{"formula": "rhombohedral LaAlO3", "case": "chromium dopant on an aluminum site, net spin 2 μB at charge +1 and 3 μB at charge 0", "xc": "DD-r2SCAN", "remark": "such values missed their lab check", "relaxation energy in charge state +1, from the equilibrium geometry of charge state 0 [eV]": 0.99, "SHR in charge state +1, from the geometry of charge state 0": 18, "effective phonon energy ħΩ in charge state +1, along the +1/0 configuration coordinate [meV]": 49, "relaxation energy in charge state 0, from the equilibrium geometry of charge state +1 [eV]": 1.05, "SHR in charge state 0, from the geometry of charge state +1": 19, "effective phonon energy ħΩ in charge state 0, along the +1/0 configuration coordinate [meV]": 49}
{"formula": "diamond cubic Si", "case": "complex formed by substitutional indium and substitutional sulfur, net spin 0 μB at charge +1 and 1 μB at charge 0", "xc": "DD-r2SCAN", "remark": "such values missed their lab check", "relaxation energy in charge state +1, from the equilibrium geometry of charge state 0 [eV]": 0.05, "SHR in charge state +1, from the geometry of charge state 0": 3.0, "effective phonon energy ħΩ in charge state +1, along the +1/0 configuration coordinate [meV]": 18, "relaxation energy in charge state 0, from the equilibrium geometry of charge state +1 [eV]": 0.05, "SHR in charge state 0, from the geometry of charge state +1": 2.8, "effective phonon energy ħΩ in charge state 0, along the +1/0 configuration coordinate [meV]": 17}
{"formula": "bixbyite In2O3", "case": "mercury dopant on an indium site, on the In site with 6 O neighbours at a mean 2.19 Å, net spin 0 μB at charge +1 and 1 μB at charge 0", "xc": "DD-r2SCAN", "remark": "a lower electronic state was found; such values missed their lab check", "relaxation energy in charge state +1, from the equilibrium geometry of charge state 0 [eV]": 0.89, "SHR in charge state +1, from the geometry of charge state 0": 20, "effective phonon energy ħΩ in charge state +1, along the +1/0 configuration coordinate [meV]": 39, "relaxation energy in charge state 0, from the equilibrium geometry of charge state +1 [eV]": 1.09, "SHR in charge state 0, from the geometry of charge state +1": 26, "effective phonon energy ħΩ in charge state 0, along the +1/0 configuration coordinate [meV]": 37}
{"formula": "ordered Hf0.5Zr0.5O2", "sg": "Pc, #7", "case": "native oxygen interstitial, net spin 0 μB at charge +2 and 1 μB at charge +1, in a metastable form at charge +2", "xc": "DFT-r2SCAN", "remark": "one charge is never the lowest (negative U); one charge would lose its carrier to a band; such values missed their lab check", "relaxation energy in charge state +1, from the equilibrium geometry of charge state +2 [eV]": 3.56}
{"formula": "4H-SiC", "case": "complex formed by an aluminum dopant on a silicon site and a vacancy on the silicon sublattice, on the hexagonal site of Si and the quasi-cubic site of Si, net spin 3 μB at charge -2 and 2 μB at charge -3", "xc": "HISS", "remark": "the spin is unsure; the pair isn't bound at some charges; such values missed their lab check", "relaxation energy in charge state -2, from the equilibrium geometry of charge state -3 [eV]": 0.40, "SHR in charge state -2, from the geometry of charge state -3": 5.9, "effective phonon energy ħΩ in charge state -2, along the -2/-3 configuration coordinate [meV]": 61, "relaxation energy in charge state -3, from the equilibrium geometry of charge state -2 [eV]": 0.43, "SHR in charge state -3, from the geometry of charge state -2": 5.8, "effective phonon energy ħΩ in charge state -3, along the -2/-3 configuration coordinate [meV]": 66}
{"formula": "monoclinic HfO2", "sg": "P21/c", "case": "La on Hf's site next to Zr on Hf's site, net spin 3 μB at charge +2 and 2 μB at charge +1", "xc": "HISS", "remark": "from an extrapolated curve; such values missed their lab check", "relaxation energy in charge state +2, from the equilibrium geometry of charge state +1 [eV]": 1.34, "SHR in charge state +2, from the geometry of charge state +1": 44}
{"formula": "rutile GeO2", "case": "platinum dopant on a germanium site, net spin 1 μB at charge +1 and 0 μB at charge 0", "xc": "DFT-HSE06", "remark": "such values missed their lab check", "relaxation energy in charge state +1, from the equilibrium geometry of charge state 0 [eV]": 0.68, "SHR in charge state +1, from the geometry of charge state 0": 8.9, "effective phonon energy ħΩ in charge state +1, along the +1/0 configuration coordinate [meV]": 66, "relaxation energy in charge state 0, from the equilibrium geometry of charge state +1 [eV]": 0.72, "SHR in charge state 0, from the geometry of charge state +1": 9.3, "effective phonon energy ħΩ in charge state 0, along the +1/0 configuration coordinate [meV]": 70}
{"formula": "α-Al2O3", "sg": "R-3c", "case": "Y on Al's site next to a vacancy of O, net spin 0 μB at charge +2 and 1 μB at charge +1, in a metastable form at charge +2", "xc": "HISS", "remark": "such values missed their lab check", "relaxation energy in charge state +2, from the equilibrium geometry of charge state +1 [eV]": 1.48, "SHR in charge state +2, from the geometry of charge state +1": 23, "effective phonon energy ħΩ in charge state +2, along the +2/+1 configuration coordinate [meV]": 57, "relaxation energy in charge state +1, from the equilibrium geometry of charge state +2 [eV]": 1.46, "SHR in charge state +1, from the geometry of charge state +2": 22, "effective phonon energy ħΩ in charge state +1, along the +2/+1 configuration coordinate [meV]": 58}